Simulation summary

ωB97M-V//ωB97X-D3(BJ) predicts that gaseous RuCpH(CO) (name: carbonyl(cyclopentadienyl)hydridoruthenium) (remark: not checked against measurements) has a vertical ionization energy of 7.68 eV, an adiabatic ionization energy of 7.24 eV, a vertical electron affinity of 1.02 eV, an adiabatic electron affinity of 1.40 eV and an anion vertical detachment energy of 1.74 eV. PBE0-D3(BJ)//ωB97X-D3(BJ) gives gaseous CrOCl3 (name: trichlorooxochromium) (remark: not checked against measurements; the double hybrid and the other functionals disagree) a vertical ionization energy of 10.36 eV, an adiabatic ionization energy of 10.11 eV and an anion vertical detachment energy of 4.77 eV.